Computed values

An O atom (neighbours Ga at 1.84 Å (which has 4 O), Zn at 2.11 Å (4 O), Zn at 2.17 Å (4 O), In at 2.19 Å (5 O)) in amorphous 1:3:6 indium-gallium-zinc oxide (defect-free, melt-quenched sample 1, broadened by 1 eV, energy scale aligned to the experimental peak of ZnO) was studied in LAK with a full core hole on r²SCAN geometries (remark: such values missed their lab check; a learned potential made the glass), where its onset of the O K-edge absorption (where the cross-section reaches 0.25 Mb) equals 531.93 eV, its centroid of the O K-edge absorption (over 528 to 548 eV) equals 538.40 eV, its peak energy of the O K-edge absorption (1st of 2 peaks) equals 533.7 eV and its peak energy of the O K-edge absorption (2nd of 2 peaks) equals 537.9 eV.
Within scalar-relativistic LDA, an isolated pair of neutral Ar and Lu atoms (lowest electronic state found, head-on collision, by centre-of-mass energy) (remark: not checked against measurements) is found to have a distance of closest approach (at 1000 eV) of 0.588 Å and a distance of closest approach (at 3000 eV) of 0.4185 Å.
a Si vacancy close to the SiO2/strained Si0.75Ge0.25(001) interface (in-plane lattice constant of Si) (4.8 Å into Si0.75Ge0.25 from interface 2, local environment 1 Ge + 3 Si) was studied in DFT-HSE06 (remark: one site in one model; a nearby site is lower; a lower state of another sort isn't counted; includes a wider rearrangement of the stack; this method missed its lab check; includes rebonding), where its vertical level above valence band of Si0.75Ge0.25 (charge -1 to -2) equals 1.12 eV, its relaxation energy after the vertical transition (charge -1 to -2) equals 0.22 eV, its vertical level above valence band of Si0.75Ge0.25 (charge -2 to -1) equals 0.51 eV, its relaxation energy after the vertical transition (charge -2 to -1) equals 0.39 eV and its mass-weighted displacement ΔQ between the charge states (-1/-2) equals 13.1 amu^½ Å.
pseudomorphic Nb on monolayer WSe2 (3 monolayers) was studied in r²SCAN+rVV10, where its work function equals 4.13 eV, its shortest distance from the first layer to substrate Se equals 2.61 Å, its Bader charge per atom of the first layer equals 0.49 e, its magnitude of the top layer's Hirshfeld spin moment per atom equals 0.62 μB and its top layer's d-band centre relative to the Fermi level equals 0.91 eV.
A freestanding 2.36-nm-thick (111)-oriented thin film of scandium trialuminide in Pm-3m, cubic (10-monolayer film, J ∥ [10-1], 300 K) was studied in DFT-r2SCAN (remark: not checked against measurements), where its ballistic conductance per width equals 12.1 G₀/nm, its ballistic conductance per cross-sectional area equals 0.397 ×10¹⁵ S/m², its ratio to the bulk's ballistic conductance per area equals 0.696 and its ratio to the bulk's conductivity (at the same constant relaxation time) equals 0.427.
A Si dopant on a Hf site paired with a N interstitial in monoclinic hafnium dioxide (charge +3, atom: Si with 4 O at 1.70 to 1.78 Å and 1 N at 1.87 Å, part of the defect) was studied in r²SCAN ΔSCF (remark: such values missed their lab check; the frozen core may make Si's shifts 10 to 20% too large), where its core-level Si 2p binding-energy shift (relative to Si on Hf's site at charge 0) equals 0.98 eV, its initial-state part of the Si 2p shift (relative to Si on Hf's site at charge 0) equals 1.17 eV and its final-state (screening) part of the Si 2p shift (relative to Si on Hf's site at charge 0) equals -0.19 eV.
Within CCSD(T)//ωB97X-D3(BJ), the gas-phase EI fragmentation pathway ZnHBr + e⁻ → ZnH + Br⁺ + 2e⁻ (remark: not checked against measurements) is found to have a thermochemical threshold energy at 0 K of 15.82 eV.
The reaction CH3* + H* → CH4(g) (recombinative desorption) at two neighbouring top atoms (Al-CH3 and Ga-H) on (0001) surface of GaN, hydrogen-terminated away from the reaction site (H on 3 of every 4 surface atoms, 1.05 nm² slab cell) was studied in rev-vdW-DF2//r²SCAN+rVV10 (remark: not checked against measurements), where its reaction energy (to the separated products) equals 1.80 eV.
a polar o-phase (Pca21) Hf0.5Zr0.5O2 (101) film with 8 layers of metal ions and vacuum on both sides (polar direction c, Hf/Zr/Hf/Zr plane sequence, per 37 Å² cell the positive face gains 1 Cl⁻ and the negative face an equal number of H⁺) was studied in HSE06 on r²SCAN+rVV10 geometries (remark: not checked against measurements; sensitive to the arrangement of H; the k-mesh can miss a band edge), where its electron affinity (from the bulk band edge, polarization's positive face) equals 2.55 eV and its electron affinity (from the bulk band edge, polarization's negative face) equals 1.09 eV.
Within rev-vdW-DF2, CH3OH/Rh(111) with 1.9 acac nm⁻² preadsorbed (1.57 nm² cell, acac: acetylacetonate) (remark: this method missed its lab check on clean surfaces; the clean surface's cell may differ in width) is found to have a change in adsorption energy from the clean surface (positive if weaker) of -0.30 eV.
Within HSE06 on r²SCAN geometries, an O atom (bonded to 2 In and 1 Ga; 2.44 Å from the defect) at an O vacancy (charge +2; the missing O was bonded to 1 In, 1 Ga and 2 Zn; nearest metals Ga at 1.9 Å, In at 2.1 Å, Zn at 2.5 Å, Zn at 2.5 Å and In at 3.7 Å) in amorphous InGaZnO4 quenched at 3 K/ps (remark: such values missed their lab check; a learned potential made the glass) is found to have a quadrupole coupling C_Q of ¹⁷O of 5.71 MHz.
a (001)-oriented SrRuO3/P4mm-BaTiO3/SrRuO3 heterostructure with RuO2-terminated electrodes under short-circuit boundary conditions (17 cation layers, BaO-terminated, -2% biaxial strain, cubic perovskite SrRuO3 strained to match the film, abrupt interfaces, single domain, layers numbered from the interface the polarization points away from) was studied in r²SCAN+rVV10 (remark: not checked against measurements), where its out-of-plane polar cation-anion offset in cation plane 1 equals 0.10 Å, its out-of-plane polar cation-anion offset in cation plane 2 equals 0.14 Å, its out-of-plane polar cation-anion offset in cation plane 3 equals 0.13 Å, its out-of-plane polar cation-anion offset in cation plane 4 equals 0.15 Å, its out-of-plane polar cation-anion offset in cation plane 5 equals 0.13 Å and its out-of-plane polar cation-anion offset in cation plane 6 equals 0.15 Å.
Within transition-state theory on rev-vdW-DF2//r²SCAN+rVV10, the reaction HfCp2Cl2 → Hf(C5H5)2Cl* + Cl* (HfCp2Cl2 = dichlorobis(cyclopentadienyl)hafnium) on amorphous MoO3 with 4.1 OH per nm² (a model of molybdenum's native oxide) (1.46 nm² cell, gas at 10 Pa) (remark: this method missed its lab check on sticking probabilities; a higher saddle may lie on the way; no saddle was found; one patch of a glass that a learned potential made; the product can fall back, so it assumes a further step that takes 1 s; with estimated vibrations) is found to have a log10 of the net rate per site in s⁻¹, ignoring competing reactions (150 °C) of -1.8, a log10 of the net rate per site in s⁻¹, ignoring competing reactions (250 °C) of -4.3, a log10 of the net rate per site in s⁻¹, ignoring competing reactions (350 °C) of -5.9 and a log10 of the net rate per site in s⁻¹, ignoring competing reactions (450 °C) of -7.1.
Within RPBE, the Σ35 (513)[11-2] symmetric tilt grain boundary in fcc Au (remark: the same calculation in r2SCAN missed its lab check) is found to have a grain boundary energy of 0.320 J/m².
[Hf(C6H4O2)(OH)2(H2O)2] in aqueous solution (octahedral, singlet, ligand bound by 2 phenolic O; ligand, in any protonation state: catecholate) was studied in ωB97M-V/SMD//B3LYP-D4 with 12 explicit outer waters, where its total intrinsic atomic orbital charge on the outer waters equals -0.04 e.
Within DFT-r2SCAN, the O interstitial at the asymmetric Σ75 (3 -4 0)/(2 -11 10) GB (θ = 52.2°) in CsCl-structured NiAl (141 sites prescreened with a machine-learned potential, this one at rank 45 from the most stable, 0.81 solute atoms per square nanometre) (remark: not checked against measurements) is found to have a segregation energy from its most stable site in bulk NiAl (negative if bound) of -1.04 eV.
Within DFT-PBEsol, Ni3Sb in Pmmn, orthorhombic (r2SCAN-optimized geometry with lattice parameters a < c < b) is found to have a product ρλ of resistivity and mean free path (constant mean free path, along a) of 6.82 ×10⁻¹⁶ Ω m², a product ρλ of resistivity and mean free path (constant mean free path, along b) of 11.7 ×10⁻¹⁶ Ω m², a product ρλ of resistivity and mean free path (constant mean free path, along c) of 8.84 ×10⁻¹⁶ Ω m² and a product ρλ of resistivity and mean free path (constant mean free path, from the conductivity's mean over directions) of 8.69 ×10⁻¹⁶ Ω m².
Within a collision-limit estimate on PBE0-D3(BJ), the gas-phase reaction SnCl3(OtBu) → SnCl3 + OtBu (remark: not checked against measurements) is found to have a log10 of an upper bound on the high-pressure rate constant in s⁻¹ (200 °C) of -12.6, a log10 of an upper bound on the high-pressure rate constant in s⁻¹ (300 °C) of -6.9 and a log10 of an upper bound on the high-pressure rate constant in s⁻¹ (400 °C) of -3.0.
the gas-phase reaction InMe2(NH2) → InMe2 + NH2 was studied in a collision-limit estimate on r²SCAN-D4//PBE0-D3(BJ) (remark: not checked against measurements), where its log10 of an upper bound on the high-pressure rate constant in s⁻¹ (200 °C) equals -14.9, its log10 of an upper bound on the high-pressure rate constant in s⁻¹ (300 °C) equals -9.1 and its log10 of an upper bound on the high-pressure rate constant in s⁻¹ (400 °C) equals -5.1.
Mg-Ge co-doped wurtzite AlN with 16.7% Mg and 16.7% Ge on the cation sites (fully relaxed, single Al32Mg8Ge8N48 SQS, single domain) was studied in DFT (LDA) (remark: the same calculation in r2SCAN+rVV10 missed its lab check), where its piezoelectric constant d33 equals 6.0 pm/V, its piezoelectric constant d31 equals -2.6 pm/V, its piezoelectric constant d15 equals -3.7 pm/V and its piezoelectric constant d33,f of a clamped film (along c) equals 4.36 pm/V.
Within harmonic transition-state theory on rev-vdW-DF2, CH2CH(a) → C2H2(a) + H(a) on the Cu(111) facet (remark: this method missed its lab check on barriers) is found to have a log10 of the forward rate constant in s⁻¹ (200 °C) of 5.2, a log10 of the forward rate constant in s⁻¹ (300 °C) of 6.4, a log10 of the forward rate constant in s⁻¹ (400 °C) of 7.4 and a log10 of the backward rate constant in s⁻¹ (300 °C, per site at unit coverages) of 6.3.
Off-center Cl on Ti's site in TiSi2 in Fddd (with a the shortest axis and c the longest) was studied in RPBE + defect scattering theory (remark: not checked against measurements), where its residual resistivity in the dilute limit (averaged over directions) equals 30.9 μΩ cm per at.%.
Within ωB97X-D3(BJ), the initial adduct of WCl5 with Si(OH)2(OSiH3)2 in their gas-phase reaction to form W(OSi(OH)(OSiH3)2)Cl4 and HCl (doublet; second reactant: a molecular model of a geminal silanol; surface modeled: silica) is found to have a H-Cl distance (bond that the reaction forms) of 2.74 Å and a H-Cl Mayer bond order (bond that the reaction forms) of 0.00.
Within r²SCAN-D4//ωB97X-D3(BJ) (ωB97X-V for some structures), the gas-phase oxygen transfer Ru(C6H6) + N2O → RuO(C6H6) + N2 (remark: the same calculation in ωB97M-V missed its lab check on activation energies) is found to have an activation enthalpy at 298 K (from separated reactants, singlet path) of -45.5 kJ/mol.
interstitial Mo in amorphous Ru50Ti50 (starting positions at the largest voids, after relaxation, mean over sites) was studied in PBEsol on r²SCAN geometries (remark: the same calculation in r2SCAN missed its lab check; a learned potential made the glass; single hops understate the barrier to diffusion), where its barrier of the easiest single hop equals 1.31 eV.
tetragonal (P42/nmc) ZrO2 with Sc on 6.25% of the cation sites and compensating vacancies on 1.56% of the O sites (clamped to the polar phase's (111) plane at +3% biaxial strain, in its own lowest orientation, one quasi-random Zr30Sc2O63 cell) was studied in DFT-PBEsol (remark: the same calculation in r2SCAN+rVV10 missed its lab check; the tetragonal cell is distorted, and is tetragonal only on average), where its mean static permittivity (at fixed strain) equals 32.9, its static permittivity normal to the film (at fixed strain, with its fourfold axis at about 55° to the film's normal) equals 25.1, its lowest principal static permittivity (at fixed strain) equals 20.8, its middle principal static permittivity (at fixed strain) equals 28.3 and its highest principal static permittivity (at fixed strain) equals 49.5.
Within transition-state theory on r²SCAN+rVV10, trichloro(cyclopentadienyl)hafnium adsorbed on a full inhibitor layer of acetic acid (bound by AcOH + NH2* → C2H3O2* + NH3; 4.3 per nm²) on amorphous Si3N4 with 4.3 NH2 and 4.3 NH per nm² (1.16 nm² cell) (remark: not checked against measurements; one patch of a glass that a learned potential made; the slab has a lower form; with estimated vibrations) is found to have a Arrhenius activation energy of molecular desorption (250 °C) of 0.98 eV, a log10 of the prefactor of molecular desorption in s⁻¹ (250 °C) of 20.7, a log10 of the rate constant of molecular desorption in s⁻¹ (150 °C) of 9.0, a log10 of the rate constant of molecular desorption in s⁻¹ (250 °C) of 11.2 and a log10 of the rate constant of molecular desorption in s⁻¹ (350 °C) of 12.8.
Within CCSD(T)//ωB97X-D3(BJ), CClI2⁺ formation from gas-phase CHClI2 (e⁻ + CHClI2 → CClI2⁺ + H + 2e⁻) is found to have a thermochemical threshold energy at 0 K of 11.50 eV.
gaseous NbOCl3 (name: trichlorooxoniobium) was studied in ωB97X-D3(BJ), where its Hirshfeld charge on the Nb atom equals 0.82 e, its Hirshfeld charge on the O atom equals -0.34 e and its Hirshfeld charge on each Cl atom equals -0.16 e.
Within r²SCAN+rVV10, a single Ru adatom at a B step (with a triangular microfacet) of Ru(0001), with Mn in every third edge site (remark: this method missed its lab check on metal adatoms; the program warned about an electronic state; functionals disagree on its spin; the added element's arrangement is assumed) is found to have an adsorption energy at the step's foot, from the free atom (negative if bound) of -5.843 eV.
Within r²SCAN+rVV10, a wurtzite AlN(0001) thin film sandwiched between IrAl(110) electrodes under short-circuit conditions (8 cation planes thick, CsCl-type IrAl strained to fit the film, abrupt single-domain model, polarized from bottom to top, with one N moved from the film's outermost layer into the electrode at the bottom interface, one per 83 Å², neutral cell, planes counted from the interface that the polarization points away from) (remark: not checked against measurements; the electrode is strained by up to 5.8%; an electrode reconstructed) is found to have a defect-induced band shift relative to the Fermi level in cation plane 1 of -0.03 eV, a defect-induced band shift relative to the Fermi level in cation plane 2 of -0.04 eV, a defect-induced band shift relative to the Fermi level in cation plane 3 of -0.03 eV, a defect-induced band shift relative to the Fermi level in cation plane 4 of -0.02 eV, a defect-induced band shift relative to the Fermi level in cation plane 5 of -0.02 eV and a defect-induced band shift relative to the Fermi level in cation plane 6 of -0.01 eV.
Mo_4/ML-MoTe2 (ML = monolayer) (best structure from the search, no reaction with the substrate) was studied in r²SCAN+rVV10 (remark: this method missed its lab check; an atom lies within the surface; includes the cost of raising sunken adatoms to the surface), where its binding energy per atom against isolated adatoms (positive if bound) equals -0.51 eV and its energy to detach one atom as an isolated adatom equals 0.53 eV.